Calculations on a pseudomorphic Os film on Pd(100) (coverage of 1 monolayer) with r2SCAN+rVV10 (remark: the slab's magnetism may be an artefact) yield an electronic work function (EWF) of 5.68 eV, a minimum first-layer–substrate Pd distance of 2.65 Å, an average Bader charge of the first-layer atoms of 0.08 e, a magnitude of the Hirshfeld spin moment per top-layer atom of 0.64 μ_B and a surface d-band center vs. E$_{F}$, top layer of -1.48 eV.